First-principles data

With PET-MAD-S 1.6 (machine-learned potential), we obtain for Al2AsSb (R3m, rhombohedral) a VRH shear modulus G of 31.86 GPa, a polycrystalline Young's modulus (Hill) of 80.73 GPa, an elastic stiffness coefficient c11 of 103.1 GPa, an elastic stiffness coefficient c12 of 35.86 GPa, an elastic stiffness coefficient c13 of 31.16 GPa and an elastic stiffness coefficient c33 of 117.7 GPa.
With MACE-MPA-0 (machine-learned potential), we obtain for VZrC2 (P4/mmm, tetragonal) a VRH shear modulus G of 151.6 GPa, a polycrystalline Young's modulus (Hill) of 376.9 GPa, an elastic stiffness coefficient c11 of 430.9 GPa, an elastic stiffness coefficient c12 of 190.7 GPa, an elastic stiffness coefficient c13 of 100.6 GPa and an elastic stiffness coefficient c33 of 552.9 GPa.